Simulation summary

- Hf at the Cu/TaN coincidence phase boundary, (111) plane of Cu against the N-terminated (0001) plane of WC-type TaN, preferred site, area per solute 0.66 nm², surface cell ratio 4:3, relative rotation 30°, residual TaN strain -0.6% / -0.6%: DFT-r2SCAN (remark: an idealized interface, with no sites tried inside the TaN; the two sides sheared, so it depends on the coverage) d_min(Hf-N) at the Hf solute 2.06 Å, d_min(Hf-Cu) at the Hf solute 2.59 Å, Hf solute charge from Bader analysis 1.98 e, Voronoi volume VV of solute Hf 11.4 Å³